## In2B2AsBi3 [C2, #5]
r2SCAN results
mean distance between the indium site and the 4 closest atoms: 2.846 Å

## Cs2AuInH6 [Cm]
PBEsol results
mean distance between the indium site and the 4 closest atoms: 1.775 Å

## Ga3In2As4Sb [Cm, #8]
r2SCAN results
mean distance between the indium site and the 4 closest atoms: 2.671 Å

## InGaAsSb [Cc]
r2SCAN results
mean distance between the indium site and the 4 closest atoms: 2.736 Å

## In3AlP3Sb [Cm, #8]
HSE06 results
mean distance between the indium site and the 4 closest atoms: 2.629 Å

## InBr2 (indium(II) bromide) [C2/m, #12]
HSE06+D3 results
mean distance between the indium site and the 4 closest atoms: 2.648 Å

## In3AlSb4 [Pm, #6]
r2SCAN results
mean distance between the indium site and the 4 closest atoms: 2.828 Å

## In4SeS3 [Cm, #8]
r2SCAN+D3(BJ) results
mean distance between the indium site and the 4 closest atoms: 2.612 Å